{"compound": "Ba2Pt2Ge", "space_group": "C2/c", "method": "r2SCAN", "bare conduction-electron plasma energy Ep [eV]": 2.11, "lowest principal unscreened plasma frequency [eV]": 1.48, "first (lowest) plasmon energy [eV]": 10.95, "solar absorptance at zero transmittance [%]": 50, "visible transmittance T_vis at a film thickness of 10 nm [%]": 31, "energy width ΔE of the hyperbolic window [eV]": 0.00}
{"compound": "HfCd", "space_group": "P4/nmm", "method": "r2SCAN", "bare conduction-electron plasma energy Ep [eV]": 4.67, "lowest principal unscreened plasma frequency [eV]": 4.10, "first (lowest) plasmon energy [eV]": 13.12, "−ε1/ε2 at 633 nm": 0.11, "solar absorptance at zero transmittance [%]": 42, "visible transmittance T_vis at a film thickness of 10 nm [%]": 23}
{"compound": "Hf3Pt12In", "space_group": "P4/mmm", "method": "r2SCAN", "bare conduction-electron plasma energy Ep [eV]": 2.80, "lowest principal unscreened plasma frequency [eV]": 2.74, "first (lowest) plasmon energy [eV]": 13.31, "solar absorptance at zero transmittance [%]": 44, "visible transmittance T_vis at a film thickness of 10 nm [%]": 13, "energy width ΔE of the hyperbolic window [eV]": 0.00}
{"compound": "Ag2SbSeS2", "space_group": "Cmc2_1", "method": "r²SCAN+rVV10", "bare conduction-electron plasma energy Ep [eV]": 1.31, "lowest principal unscreened plasma frequency [eV]": 0.37, "first (lowest) plasmon energy [eV]": 15.50, "solar absorptance at zero transmittance [%]": 73, "visible transmittance T_vis at a film thickness of 10 nm [%]": 62, "energy width ΔE of the hyperbolic window [eV]": 0.09}
{"compound": "LiY3Tl4", "space_group": "R-3m", "method": "r2SCAN", "bare conduction-electron plasma energy Ep [eV]": 3.96, "lowest principal unscreened plasma frequency [eV]": 3.90, "first (lowest) plasmon energy [eV]": 11.15, "−ε1/ε2 at 633 nm": 0.28, "solar absorptance at zero transmittance [%]": 37, "visible transmittance T_vis at a film thickness of 10 nm [%]": 21}
{"compound": "Sc3S", "space_group": "Cmcm", "method": "r2SCAN", "bare conduction-electron plasma energy Ep [eV]": 2.25, "lowest principal unscreened plasma frequency [eV]": 0.79, "first (lowest) plasmon energy [eV]": 11.59, "solar absorptance at zero transmittance [%]": 51, "visible transmittance T_vis at a film thickness of 10 nm [%]": 33, "energy width ΔE of the hyperbolic window [eV]": 0.06}
{"compound": "IrIn6Ge2", "space_group": "P-62m", "method": "r2SCAN", "bare conduction-electron plasma energy Ep [eV]": 4.86, "lowest principal unscreened plasma frequency [eV]": 4.25, "first (lowest) plasmon energy [eV]": 12.87, "−ε1/ε2 at 633 nm": 0.37, "solar absorptance at zero transmittance [%]": 29, "visible transmittance T_vis at a film thickness of 10 nm [%]": 12}
{"compound": "Sc3AuN", "space_group": "R-3c", "method": "r2SCAN", "bare conduction-electron plasma energy Ep [eV]": 2.88, "lowest principal unscreened plasma frequency [eV]": 2.68, "first (lowest) plasmon energy [eV]": 12.35, "solar absorptance at zero transmittance [%]": 57, "visible transmittance T_vis at a film thickness of 10 nm [%]": 38, "energy width ΔE of the hyperbolic window [eV]": 0.00}
{"compound": "NbPd3Pt4", "space_group": "I4/mmm", "method": "r2SCAN", "bare conduction-electron plasma energy Ep [eV]": 4.01, "lowest principal unscreened plasma frequency [eV]": 3.11, "−ε1/ε2 at 633 nm": 0.32, "solar absorptance at zero transmittance [%]": 31, "visible transmittance T_vis at a film thickness of 10 nm [%]": 15, "energy width ΔE of the hyperbolic window [eV]": 0.00}
{"compound": "BaAu3Sb", "space_group": "Cmcm", "method": "r²SCAN+rVV10", "bare conduction-electron plasma energy Ep [eV]": 2.27, "lowest principal unscreened plasma frequency [eV]": 2.14, "first (lowest) plasmon energy [eV]": 10.54, "−ε1/ε2 at 633 nm": 0.05, "solar absorptance at zero transmittance [%]": 43, "visible transmittance T_vis at a film thickness of 10 nm [%]": 27}
{"compound": "Sr6CaMg5", "space_group": "Cmmm", "method": "r2SCAN", "bare conduction-electron plasma energy Ep [eV]": 2.87, "lowest principal unscreened plasma frequency [eV]": 2.67, "first (lowest) plasmon energy [eV]": 8.04, "−ε1/ε2 at 633 nm": 0.70, "solar absorptance at zero transmittance [%]": 33, "visible transmittance T_vis at a film thickness of 10 nm [%]": 47}
{"compound": "V12RhSi3", "space_group": "Pmmm", "method": "r2SCAN", "bare conduction-electron plasma energy Ep [eV]": 2.35, "lowest principal unscreened plasma frequency [eV]": 2.28, "first (lowest) plasmon energy [eV]": 19.50, "−ε1/ε2 at 633 nm": 0.18, "solar absorptance at zero transmittance [%]": 34, "visible transmittance T_vis at a film thickness of 10 nm [%]": 15}